DFT results

[PET-OMat-S (machine-learned potential)] tausonite (SrTiO₃), neutral antisite Ti on the Sr sublattice (Ti_Sr), 40-atom cell, from the pure elements: formation energy = 4.73 eV
[PET-OMat-S+D3(BJ) (machine-learned potential)] W₂MoS₄Se₂ [Cm], neutral Se vacancy (V_Se) (next to 1 Mo and 2 W), 27-atom cell, from the pure elements: formation energy = 2.96 eV
[DFT-PBE] Hf3ZnN [Cmcm], neutral Hf vacancy (14-fold site), 30-atom cell, from the pure elements: formation energy = 3.25 eV
[SevenNet-l3i5 (machine-learned potential)] zirconium titanium oxide ZrTi₃O₈ [Cmmm], neutral Ti vacancy (V_Ti) (site 2 of 2), 24-atom cell, from the pure elements: formation energy = 14.36 eV
[PET-OMat-S+D3(BJ) (machine-learned potential)] InS [P-6m2], neutral In vacancy (site 2 of 2), under +3% of biaxial strain in the (0001) plane, 32-atom cell, In-rich: formation energy = 2.81 eV
[PBE+D3(BJ)] γ-GaSe [R3m], neutral Ga vacancy (site 2 of 2), under -1.5% of biaxial strain in the (0001) plane, 28-atom cell, Se-rich: formation energy = 1.24 eV
[DFT (LDA)] BaSrTiSnO₆ [Pmm2], neutral H in an interstitial position (Hᵢ), 30-atom cell, from the pure elements: formation energy = 1.30 eV
[DFT-r2SCAN] Sn₃GeO₈ [Pmmm], neutral O vacancy (V_O) (site 1 of 4), 24-atom cell, from the pure elements: formation energy = 4.31 eV
[PET-OMat-S (machine-learned potential)] yttrium scandium aluminum nitride YSc₂Al₂N₅ [C2/m], neutral Al vacancy (V_Al), 30-atom cell, from the pure elements: formation energy = 7.02 eV
[DFT-r2SCAN] Föppl-structure LiO, neutral Li vacancy (V_Li) (site 1 of 2), 32-atom cell, Li-rich: formation energy = 4.03 eV
[DFT-r2SCAN] ScBiO₂S [P-6m2], neutral O vacancy (V_O) (4-fold site), 30-atom cell, from the pure elements: formation energy = 3.69 eV
[DFT-r2SCAN] titanium aluminum nitride Ti₃AlN₄ [P-43m], neutral N vacancy (V_N), 32-atom cell, from the pure elements: formation energy = 3.99 eV
[PW91] KH2PO3S [Cm], neutral O vacancy (next to 1 H), 32-atom cell, from the pure elements (remark: doubtful: it includes the strain energy of another functional's geometry): formation energy = 3.35 eV
[MACE-MPA-0 (machine-learned potential)] tantalum niobium carbide Ta₂Nb₄C₃ [Cm], neutral Ta vacancy (V_Ta) (site 2 of 2), 27-atom cell, from the pure elements: formation energy = 4.44 eV
[PBEsol+D3(BJ)] Zn₄S₃Se [P3m1], neutral Zn vacancy (V_Zn) (site 4 of 4), 32-atom cell, from the pure elements (remark: doubtful: it includes the strain energy of another functional's geometry): formation energy = 3.76 eV
[r²SCAN+D4] gallium indium nitride Ga₅InN₆ [P3m1], neutral N vacancy (V_N) (site 2 of 6), 48-atom cell, from the pure elements: formation energy = 1.69 eV
[DFT-PBEsol] intermetallic Cu₇Ni [Fm-3m], neutral Ni vacancy (V_Ni), 32-atom cell, Ni-rich: formation energy = 1.41 eV
[DFT-r2SCAN] SnSi₃Ge₄ [I2₁2₁2₁], neutral Si vacancy (V_Si) (site 1 of 3), 32-atom cell, from the pure elements (remark: doubtful: it includes the strain energy of another functional's geometry): formation energy = 2.78 eV
[PBE+D3] Zn4GeSiO8 [I-4], neutral O interstitial, 42-atom cell, from the pure elements (remark: doubtful: it includes the strain energy of another functional's geometry): formation energy = 1.73 eV
[PET-OMAD-S (machine-learned potential)] tantalum vanadium boride Ta₃V₃B₄ [P2/m], neutral B vacancy (Vac_B) (site 1 of 2), 30-atom cell, from the pure elements: formation energy = 2.69 eV
[SevenNet-l3i5 (machine-learned potential)] TiSiC₂ [P3m1], neutral antisite C on the Si sublattice (C_Si), 36-atom cell, from the pure elements: formation energy = 3.76 eV
[DFT-PBE] ZnCo2S4 [Fd-3m], neutral S-on-Co antisite, 28-atom cell, from the pure elements: formation energy = 3.24 eV
[DFT-PBEsol] Ge₃N₄ [I-43d], neutral H in an interstitial position (Hᵢ), 28-atom cell, Ge-rich (remark: doubtful: it includes the strain energy of another functional's geometry): formation energy = 1.11 eV
[LAK] W3MoS8 [Imm2], neutral S vacancy (site 4 of 4), 24-atom cell, from the pure elements (remark: doubtful: it includes the strain energy of another functional's geometry): formation energy = 2.66 eV